{"formula": "F2 adsorbed on Si-CH3-terminated a-SiO2 (4.1 Si-CH3 nm⁻²)", "case": "associative (non-dissociative) adsorption at 0.69 nm⁻²", "xc": "rev-vdW-DF2//r2SCAN+rVV10", "remark": "not checked against measurements; one small patch, and a learned potential made the glass; at best metastable, as a reacted form is lower in r2SCAN+rVV10", "adsorption energy (negative if bound) [eV]": -0.15}
{"formula": "SiClF3 adsorbed on Si-terminated ZrSi2(021) (axes c < a < b)", "xc": "optB88-vdW//rev-vdW-DF2", "remark": "the same calculation in rev-vdW-DF2 missed its lab check", "adsorption energy (negative if bound) [eV]": -0.33, "formation energy (against HF(g), SiH4(g), HCl(g) and H2(g)) [eV]": -5.15}
{"formula": "AlMe3/Si(111):Cl with one Cl on every top Si atom", "case": "associative (non-dissociative) adsorption at 0.87 nm⁻²", "xc": "rev-vdW-DF2//r2SCAN+rVV10", "remark": "not checked against measurements; counts from the monomer, though the vapour can be largely dimers; at best metastable, as a reacted form is lower in r2SCAN+rVV10", "adsorption energy (negative if bound) [eV]": -0.34}
{"formula": "BH3 adsorbed on hydroxylated α-Al2O3(0001), with 15.3 bridging OH per nm²", "case": "coverage 0.73 per nm², intact", "xc": "ωB97M-V//r2SCAN+rVV10", "remark": "not checked against measurements; counts from the monomer, though the vapour can be largely dimers", "adsorption energy (negative if bound) [eV]": -1.62}
{"formula": "GaEt3 adsorbed on bare Mo(110)", "case": "associative (non-dissociative) adsorption at 0.89 nm⁻²", "xc": "rev-vdW-DF2", "remark": "the same calculation in r2SCAN+rVV10 missed its lab check; at best metastable, as a reacted form is lower in r2SCAN+rVV10", "adsorption energy (negative if bound) [eV]": -2.08}
{"formula": "Al-terminated θ-CuAl2(001) with adsorbed cyclo[CH2CH2CH2CH2CH2CH2CHCH]", "xc": "r2SCAN+rVV10//rev-vdW-DF2", "remark": "the same calculation in rev-vdW-DF2 missed its lab check", "adsorption energy (negative if bound) [eV]": -1.38, "formation energy (against CH4(g) and H2(g)) [eV]": 6.35}
{"formula": "Rh(C2H4)2(acac) adsorbed on Rh(111)", "case": "acac: acetylacetonate", "xc": "rev-vdW-DF2", "remark": "this method missed its lab check", "adsorption energy (negative if bound) [eV]": -2.46, "formation energy (against Rh(s), CH4(g), H2O(g) and H2(g)) [eV]": 7.63}
{"formula": "Zr(NEtMe)4 adsorbed on bare β-Ga2O3(010)", "case": "associative (non-dissociative) adsorption at 0.49 nm⁻²", "xc": "HSE06-D3//r2SCAN+rVV10", "remark": "not checked against measurements; partly dissociated, with a bond stretched by over 18%; the surface is metastable, as it has a lower form; a bond of the surface opens", "adsorption energy (negative if bound) [eV]": -5.78}
{"formula": "H2O adsorbed on bare amorphous HfO2", "case": "coverage 0.84 per nm², intact", "xc": "ωB97M-V//r2SCAN+rVV10", "remark": "not checked against measurements; one small patch, and a learned potential made the glass; at best metastable, as a reacted form is lower in r2SCAN+rVV10", "adsorption energy (negative if bound) [eV]": -1.73}
{"formula": "I-precovered Ir(111) (6.8 I per nm²) with adsorbed H2", "case": "A = 1.03 nm²", "xc": "r2SCAN+rVV10//rev-vdW-DF2", "remark": "the same calculation in rev-vdW-DF2 missed its lab check on clean surfaces; an adsorbed state may be short-lived", "adsorption energy (negative if bound) [eV]": -0.05, "change in adsorption energy from the clean surface (positive if weaker) [eV]": 0.01}
{"formula": "Ta(NtBu)(NEt2)3 adsorbed on bare Cu2O(111)", "case": "associative (non-dissociative) adsorption at 0.81 nm⁻²", "xc": "HSE06-D3//r2SCAN+rVV10", "remark": "not checked against measurements; the surface is metastable, as it has a lower form", "adsorption energy (negative if bound) [eV]": -3.23}
{"formula": "C2H2 adsorbed on Al/Ni-terminated NiAl(110) precovered with 3.2 I per nm²", "case": "0.94 nm² cell", "xc": "RPBE//rev-vdW-DF2", "remark": "the same calculation in rev-vdW-DF2 missed its lab check on clean surfaces", "adsorption energy (negative if bound) [eV]": -1.55, "change in adsorption energy from the clean surface (positive if weaker) [eV]": -0.09}
{"formula": "TiI3 on Si-terminated C54-TiSi2(111)", "xc": "optB88-vdW//rev-vdW-DF2", "remark": "the same calculation in rev-vdW-DF2 missed its lab check", "adsorption energy (negative if bound) [eV]": -2.77, "formation energy (against Ti(s), HI(g) and H2(g)) [eV]": -5.40}
{"formula": "HfCp2Me2 adsorbed on bare RuO2(110)", "case": "associative (non-dissociative) adsorption at 0.85 nm⁻²", "xc": "r2SCAN+rVV10", "remark": "this method missed its lab check; the slab's magnetism is unchecked; the slab's magnetism is probably much exaggerated; at best metastable, as a reacted form is lower in r2SCAN+rVV10", "adsorption energy (negative if bound) [eV]": -2.26}
{"formula": "N2H4 adsorption complex on an isolated two-dimensional MoS2 single layer", "case": "associative (non-dissociative) adsorption at 0.72 nm⁻²", "xc": "RPBE-D3//r2SCAN+rVV10", "remark": "not checked against measurements", "adsorption energy (negative if bound) [eV]": -0.26}
{"formula": "BH2F* on W(110)", "xc": "optB88-vdW//rev-vdW-DF2", "remark": "the same calculation in rev-vdW-DF2 missed its lab check", "adsorption energy (negative if bound) [eV]": -2.05, "formation energy (against BH3(g), HF(g) and H2(g)) [eV]": -3.50}
{"formula": "O3 adsorbed on β-Si3N4(0001) carrying 6.0 F atoms and 6.0 NH groups per square nanometre", "case": "associative (non-dissociative) adsorption at 0.67 nm⁻²", "xc": "RPBE-D3//r2SCAN+rVV10", "remark": "not checked against measurements; the gap nearly closes, so it's sensitive to the cell and method", "adsorption energy (negative if bound) [eV]": -0.24}
{"formula": "atomic H adsorbed on Ge(100)-(2×1), with one OH and one H on each dimer, and every OH on the same side of the row", "case": "coverage of 0.78 × 10¹⁴ cm⁻²", "xc": "rev-vdW-DF2//r2SCAN+rVV10", "remark": "not checked against measurements; at best metastable, as a reacted form is lower in r2SCAN+rVV10; a bond of the surface opens", "adsorption energy (negative if bound) [eV]": -1.61, "adsorption energy (against half a free H2 molecule) [eV]": 0.82}
{"formula": "HfI4 on an otherwise clean Co(0001) surface", "case": "associative (non-dissociative) adsorption at 1.19 nm⁻²", "xc": "r2SCAN+rVV10", "remark": "this method missed its lab check", "adsorption energy (negative if bound) [eV]": -4.35}
{"formula": "HNMe2 adsorbed on bare RuAl(110)", "case": "associative (non-dissociative) adsorption at 1.00 nm⁻²", "xc": "rev-vdW-DF2", "remark": "the same calculation in r2SCAN+rVV10 missed its lab check", "adsorption energy (negative if bound) [eV]": -1.28}
{"formula": "SiMe2Cl2 adsorbed on hydroxylated anatase TiO2(001), with 4.7 terminal OH per nm²", "case": "associative (non-dissociative) adsorption at 0.78 nm⁻²", "xc": "ωB97M-V//r2SCAN+rVV10", "remark": "not checked against measurements; the real surface's reconstruction is left out", "adsorption energy (negative if bound) [eV]": -0.86}
{"formula": "SiCl2 adsorbed on TiN(111), with a full layer of NH in the places of the next N", "case": "coverage 1.08 per nm², intact", "xc": "r2SCAN+rVV10", "remark": "not checked against measurements; an idealized termination", "adsorption energy (negative if bound) [eV]": -2.51}
{"formula": "O2 on an unpassivated Si0.5Ge0.5(100) film surface, buckled dimers, primitive (2×2) reconstruction", "case": "associative (non-dissociative) adsorption at 0.82 nm⁻²", "xc": "HSE06-D3//r2SCAN+rVV10", "remark": "the same calculation in r2SCAN+rVV10 missed its lab check; one random arrangement of the alloy; at best metastable, as a reacted form is lower in r2SCAN+rVV10", "adsorption energy (negative if bound) [eV]": -2.18}
{"formula": "Hf(NEtMe)4 adsorbed on a free monolayer of h-BN", "case": "coverage 0.74 per nm², intact", "xc": "r2SCAN+rVV10", "remark": "not checked against measurements", "adsorption energy (negative if bound) [eV]": -0.74}